Simulation summary

Formula  Space group  Method  Result
SrTiN2  P4/nmm  a calculation of effective masses (r2SCAN on HSE06's structure, without spin-orbit coupling)  largest principal effective mass of holes 3.70 mₑ; splitting between the top two valence bands at the VBM 0.00 eV; smallest vertical gap to the next band up among states near the conduction band edge 1.56 eV; closest approach in energy of the top valence band to the next lower band around the VBM 0.00 eV
monoclinic CsK2P11  C2  r2SCAN+rVV10  magnetic moment 0.0 μB/atom
tetragonal ScHfN2  I41/amd  PBEsol  enthalpy of formation -2.1 eV/atom
orthorhombic CNCl  Pmmn  HSE06  calculated VBM–CBM gap 7.1 eV
trigonal MgMn2Sb2  P-3m1  r2SCAN  largest principal effective mass of holes 1.70 mₑ; splitting between the top two valence bands at the VBM 0.12 eV; smallest vertical gap to the next band up among states near the conduction band edge 0.13 eV; closest approach in energy of the top valence band to the next lower band around the VBM 0.00 eV
cubic ordered Ba0.5Ca0.5  Pm-3m  linear response in PBEsol  λe-ph 0.41
1T'''-MoS2  -  r2SCAN+D4  calculated Kane energy parameter of the lowest vertical band-to-band transition 0.00 eV; calculated optical absorption edge minus bandgap 0.18 eV
tetragonal Zn2HfTiN4  I-4  r2SCAN  enthalpy of formation -1.1 eV/atom
monoclinic Cs2GeO3  C2/m  r2SCAN+rVV10  magnetic moment 0.0 μB/atom
monoclinic K2TiS3  C2/c  HSE06  calculated VBM–CBM gap 2.1 eV
rhombohedral Ba2GeC3H2  R-3m  r2SCAN  electrical resistivity due to phonon scattering at 300 K in the direction of highest conductivity, calculated with r²SCAN 22.55 micro-ohm cm; resistivity anisotropy ρ_max/ρ_min (r2SCAN) 29.13; ρph(77 K) from Ziman's formula with r2SCAN 5.91 micro-ohm cm; phonon-limited (1/ρ)(dρ/dT) at T = 300 K 0.418 % per K; Drude relaxation time at 300 K (r2SCAN) 22.9 fs; ħω_p (r²SCAN) 2.53 eV
rhombohedral NaLaS2  R-3m  r2SCAN+rVV10  volumetric mass density 3.74 g cm⁻³; energy relative to the most stable decomposition products -43 meV per atom; E_coh per atom 5.01 eV/atom